## HfSn2GeO8 (Pm)
r2SCAN+rVV10 results
volume: 12.9 Å³ per atom

## W2Mo2S7Se (P3m1)
SevenNet-l3i5+D3(BJ) (machine-learned potential) results
bulk modulus: 59 GPa

## monoclinic Sr2ZnWO6
HSE06 results
calculated smallest direct gap: 4.706 eV

## SrBaHfTiO6 (P4/mmm)
PBEsol results
volume: 13.1 Å³ per atom

## Ga6AsN5 (P31m)
LDA results
calculated smallest direct gap: 0.858 eV

## zirconium aluminum carbide (Zr3Al3C5) (P63/mmc), (0001) biaxial strain, ε∥ = +2%, ε⊥ = 0
r²SCAN results
mean distance to the nearest neighbour: 2.171 Å
shortest distance from Zr to its first shell of neighbours: 2.332 Å
longest distance from Zr to its first shell of neighbours: 2.528 Å

## W2Re2Se7Te (Pm)
PBE+D3(BJ) results
formation energy: -0.33 eV per atom

## manganese zinc oxide (MnZnO2) (P3m1), (0001)-plane biaxial strain: -3%
PBE results
calculated band gap: 0.00 eV

## Mn-Fe compound MnFe3 (Pmm2)
PBEsol results
bulk modulus: 324 GPa

## L11 NiCu (R-3m), (0001)-plane biaxial strain: -2%
PBEsol results
calculated band gap: 0.00 eV

## scandium indium aluminum oxide (ScIn2AlO6) (Cm), (010)-plane biaxial strain: +2%
LDA results
lattice constant a: 11.70 Å
lattice constant b: 3.067 Å
lattice constant c: 6.745 Å
density: 5.637 g/cm³
mean distance to the nearest neighbour: 1.985 Å
shortest distance from Sc to its first shell of neighbours: 1.944 Å

## MgCN2 (R-3m)
r²SCAN results
volume: 10.8 Å³ per atom

## Mn-Fe-Ni compound MnFe2Ni9 (Cmmm), (100)-plane biaxial strain: +3%
LAK results
density of states within about 0.4 eV of the Fermi level: 0.417 states/eV per atom
spin polarisation near the Fermi level: -40.04 %
largest spin moment on one atom: 3.693 μB

## rubidium calcium indium phosphide (RbCaInP2) (P-4m2), (001)-plane biaxial strain: -2.4%
LDA results
calculated band gap: 0.78 eV

## Pd-Ag-Au-Sn compound PdAg3Au2Sn2 (Pm), (010)-plane biaxial strain: -0.5%
PBE results
longest distance from Ag to its first shell of neighbours: 3.059 Å
strain normal to the (010) plane: 0.659 %

## molybdenum vanadium sulfide (MoVS4) (P-6m2), (0001)-plane biaxial strain: +1.5%
rev-vdW-DF2 results
calculated band gap: 0.00 eV